Calculated properties

When a Zn atom (bonded to 4 O at 1.89 to 2.11 Å) in amorphous InGaZnO4 with a low mass density of 5.24 g cm⁻³ (defect-free, quenched sample 6) is calculated with r²SCAN with semicore states (remark: such values missed their lab check; a learned potential made the glass; the sign means little, as η is near 1), the quadrupole coupling C_Q of ⁶⁷Zn is -28.7 MHz.